Crystal	Space group	System	Theory	Remark	¹⁷O quadrupole coupling constant [MHz]	N↑ − N↓ in the atom's Voronoi cell [electrons]
o-HfO<sub>2</sub>	Pca2<sub>1</sub>, no. 29	W<sub>Hf</sub>, charge -1, spin 3/2, about C1 symmetry, nucleus: O with 2 Hf at 2.09 to 2.11 Å and 1 W at 2.13 Å, 2.13 Å from the atom with the most spin	r²SCAN on HSE06 geometries	the electron may be partly the host's own	2.08	0.093